DFT results

clean Ru(0001) surface versus an a-SiO2 surface with 4.1 OH groups per nm², initial uptake of MoCl5 after the inhibitor bis(dimethylamino)dimethylsilane (100 Pa; a layer with a one-molecule gap in each cell wherever it stays), precursor gas at 10 Pa; transition-state theory on optB88-vdW//r²SCAN+rVV10 (no better than guessing on published processes) (remark: r2SCAN+rVV10 missed its lab check on sticking probabilities; first steps on ideal surfaces, not a film's selectivity; one patch of a glass that a learned potential made; the slab has a lower form; this approach missed its lab check on selectivity; uptake on Ru(0001) is rough); log10 of the uptake selectivity for Ru(0001) over SiO2 (ratio of rates) at 250 °C: 4.1
Ga–P bond cleavage in Ga(OH)2(H2O)-PH2 (a cluster model of GaP) by HCl in aqueous solution, route starting with metal binding of the new group, in 1 M pre-associated etchant with 3 extra explicit solvent waters; ωB97M-V/C-PCM//B3LYP-D4 (remark: this method missed its lab check; in ωB97M-V/SMD it lies below a neighboring minimum, so is no barrier from that side; includes the metal's uptake of water; the metal may hold too few waters); Gibbs free energy of TS3 (Ga-P bond cleavage) relative to the separated reactants at 25 °C: -50.3 kJ mol⁻¹
In-Ga-Zn oxide (amorphous, 1:3:2 metal atomic ratio), Zn atom (bonded to 4 O; 2.36 Å from the defect) at an O vacancy holding one H (charge -1; as H on metal; the missing O was bonded to 3 Ga; nearest metals Ga at 1.4 Å, In at 2.1 Å, Zn at 2.4 Å, Ga at 3.3 Å and Ga at 3.4 Å); HSE06 on r²SCAN geometries (remark: such values missed their lab check; a learned potential made the glass; metals trap two of the electrons, and in HSE06 such forms are almost never as stable as charge +1); C_Q (e²qQ/h) of ⁶⁷Zn: -19.0 MHz
MoO2F2 adsorbed on the Mo(321) surface; detailed balance with unit sticking on rev-vdW-DF2 (remark: this method missed its lab check on binding energies; some starts fell apart, so it may be short-lived); log₁₀ of the desorption rate coefficient in s⁻¹ at 200 °C: -36.3; log₁₀ of the desorption rate coefficient in s⁻¹ at 300 °C: -26.8; log₁₀ of the desorption rate coefficient in s⁻¹ at 400 °C: -20.1
EtOH adsorbed on aminated monoclinic HfO2(001), with 3.8 bridging NH2 and 3.8 bridging OH per nm², coverage 0.95 per nm², intact; rev-vdW-DF2//r²SCAN+rVV10 (remark: not checked against measurements; the surface is metastable, as it has a lower form); E_slab+ads − E_slab − E_ads,free: -0.93 eV
amorphous InGaZnO4 (cooled at 270 K/ps), H atom (of a hydroxyl; nearest O at 1.022 and 1.55 Å; its O has In at 2.12 Å (which has 6 O), In at 2.30 Å (6 O), In at 2.41 Å (4 O)) at interstitial H (charge -1; as a hydroxyl; nearest metals Zn at 2.6 Å, In at 2.7 Å, In at 2.7 Å, In at 2.7 Å and In at 2.9 Å); HSE06 on r²SCAN geometries (remark: such values missed their lab check, which had only other elements; a learned potential made the glass; it may ionize in a larger cell; metals trap two of the electrons, and in HSE06 such forms are almost never as stable as charge +1); ²H quadrupolar coupling constant (C_Q): 0.147 MHz; EFG asymmetry parameter η: 0.05
AlV2C (space group P6_3/mmc, No. 194), ruthenium diffusion via vacancies, substitutional on the Al site, paired with V_Al; PBEsol on r²SCAN geometries (remark: not checked against measurements; activation energies built on it missed their lab check); migration barrier within the (001) plane: 1.11 eV; highest transition-state energy among the impurity hops, referenced to the ground-state impurity–vacancy complex: 1.11 eV
the gas-phase reaction SiMe2(OMe)2 + NH3 → SiMe2(NH2)(OMe) + MeOH; ωB97M-V//PBE0-D3(BJ) (remark: not checked against measurements; the barrier from the reactants' complex may be much higher); single-step enthalpy of the transition state relative to separated reactants at 298 K: 128.8 kJ mol⁻¹; ΔG^‡ at 298 K, 1 bar for one step, referenced to isolated reactants: 176 kJ mol⁻¹; ΔG^‡ at 500 K, 1 bar for one step, referenced to isolated reactants: 208 kJ mol⁻¹; ΔG^‡ at 700 K, 1 bar for one step, referenced to isolated reactants: 239 kJ mol⁻¹
amorphous SiO2 with 4.1 OH per nm², band of the symmetric C-H stretch of CH2 bonded to C and N (2 modes per cell) at the reacting site after the step O-H* + Hf(NEtMe)4 → O-Hf(NEtMe)3* + HNEtMe, 1.5 nm² cell; r²SCAN+rVV10 (remark: one small patch, and a learned potential made the glass; the product may have lower forms); avg. bond length (stretching bonds): 1.103 Å; longitudinal interatomic force constant (Cartesian IFC) of the bond: 27.0 eV/Å²
the gas-phase dissociative electron attachment e⁻ + ZrMeF3 → ZrF3⁻ + CH3; B2GP-PLYP-D3(BJ)//ωB97X-D3(BJ) (remark: not checked against measurements); thermochemical threshold at 0 K: 2.10 eV
the gas-phase dissociative electron attachment e⁻ + GeH2(thf) → GeH(thf)⁻ (as loosely held pieces) + H, thf: tetrahydrofuran; ωB97M-V//ωB97X-D3(BJ) (remark: not checked against measurements); thermochemical threshold at 0 K: 2.31 eV
otherwise clean 1 ML Ge/Si(001)-(2×1), reaction SiH2* → SiH* + H* (decomposition of an adsorbed fragment; the group's H moves to a surface Ge atom that is two bonds from its site) bridging the two atoms of one dimer (Ge and Ge), periodic surface cell, 2.36 nm²; r²SCAN+rVV10 (remark: the path was followed in a higher electronic state); H-Ge bond length of the newly formed bond in the product: 1.53 Å
scission of surface-bound CoH(PF3) into surface-bound CoH and PF3 on Co(0001); harmonic transition-state theory on RPBE//rev-vdW-DF2; log₁₀(k_−1/s⁻¹), reverse step, per site with θ = 1 for each reacting adsorbate, T = 300 °C: 8.1
monoclinic Ga2O3, nickel at the gallium position, 6-fold O-coordinated Ga site, mean distance 2.00 Å, total magnetic moment 1 μB for q = 0 and 2 μB for q = -1; HSE06 (remark: a lower electronic state was found; such values missed their lab check); photoluminescence linewidth at 0 K for recombination of a conduction-band electron with the defect in charge state 0: 0.61 eV
12.5 cat% Al-doped polar orthorhombic HfO2 (Pca21) with charge-compensating vacancies on 3.12% of the oxygen sites and dopants sequentially filling neighboring cation layers perpendicular to the c axis, relaxed lattice, Hf28Al4O62 simulation cell; PBEsol (remark: not checked against measurements); ε_∞ (mean): 4.88
In-Ga-Zn oxide (amorphous, 5:1:6 metal atomic ratio), Zn atom (neighbours O at 1.96, 1.97, 1.97 and 2.14 Å; H at 1.73 Å; nearest metal Zn at 2.65 Å; 1.73 Å from the defect) at interstitial H (charge 0; as H on metal; nearest metals Zn at 1.7 Å, Zn at 1.7 Å, In at 3.0 Å, Ga at 3.3 Å and Zn at 3.7 Å); LAK on r²SCAN geometries (remark: a learned potential made the glass; the structure isn't a minimum in HSE06; this form is never the stable one in HSE06); atomic s spin population ρ_s in the PAW sphere: -0.010 electrons; p-projected spin density integrated over the atomic PAW sphere: -0.008 electrons; d spin density integrated over the atom's PAW sphere: 0.096 electrons